First-principles data

SrPtIrO6 (P312), at 300 K; DFT (r2SCAN); cubic force at classical thermal amplitudes (% of harmonic): 15; percent of heat-carrying phonon scattering due to four-phonon processes: 6; coherences' conductivity κC as a percentage of total lattice thermal conductivity: 1
trigonal BaAlSiH (P3m1); DFT (r2SCAN); atomic volume: 21.2 A^3/atom
monoclinic Ba5SrTe6 (C2/m), at 600 K; r2SCAN+rVV10; κL,a: 2.8 W m⁻¹ K⁻¹; lattice contribution to the b-axis thermal conductivity: 2.7 W m⁻¹ K⁻¹; lattice thermal conductivity κl in the c direction: 2.8 W m⁻¹ K⁻¹
trigonal CaInVF6 (P312); r2SCAN+U (remark: without LO-TO splitting); maximum zone-center phonon frequency (no LO-TO splitting): 499 cm-1